DFT results

Crystal & Space group & experimental value & Theory & Remark & Formation energy from the elements [eV atom⁻¹] \\
\hline
CrWFe$_2$Ga$_4$Ge$_4$ & I$\bar{4}$2m, No. 121 & - & DFT (PBE) & doubtful: it includes the strain energy of another functional's geometry & 0.03 \\
Ge2ZrTiO6 & Pmm2 & - & DFT (r2SCAN) & doubtful: it includes the strain energy of another functional's geometry & -2.39 \\
CuGaSiO4 & Cc & - & DFT (PBEsol) & doubtful: it includes the strain energy of another functional's geometry & -1.84 \\
FeNi$_2$Te$_4$ & Fd$\bar{3}$m, No. 227 & - & DFT-LDA & - & -0.02 \\
Li$_2$CdGeO$_4$ & C2/m, No. 12 & - & DFT (r2SCAN) & doubtful: it includes the strain energy of another functional's geometry & -1.85 \\
SrCaZrTiO$_6$ & P$\bar{4}$2c, No. 112 & - & DFT (r2SCAN) & - & -3.47 \\
InAlO$_3$ & C2/m, No. 12 & - & optB88-vdW & doubtful: it includes the strain energy of another functional's geometry & -2.45 \\
AlCu & P63/mmc & AlCu (η2, C2/m): formation enthalpy = -39.9 kJ/mol & PET-OMat-S (machine-learned potential) & - & -0.03 \\
PdGe (palladium monogermanide) & F$\bar{4}$3m, No. 216 & - & PW91 & doubtful: it includes the strain energy of another functional's geometry & -0.02 \\
YSc$_3$In$_2$N$_6$ & Pmm2, No. 25 & - & PET-MAD-S 1.6+D3(BJ) (machine-learned potential) & - & -1.47 \\
Zr$_2$Ni$_2$ZnGe & Amm2, No. 38 & - & DFT (PBEsol) & doubtful: it includes the strain energy of another functional's geometry & -0.52 \\
Ag2PbGeO4 & Ama2 & - & DFT (r2SCAN) & - & -1.06 \\